Calculated properties

compound  symmetry  case  theory  remark  binding energy of interstitial N to the vacancy (positive if they attract, without zero-point energy) [eV]  binding energy of interstitial N to the vacancy (positive if they attract, with zero-point energy) [eV]
RuTi intermetallic  Pm-3m  nitrogen trapped by the titanium vacancy, 1 Ru and 4 Ti around N, after a single Ru atom has migrated from its regular site to one normally occupied by Ti  r2SCAN  not checked against measurements  0.42  0.42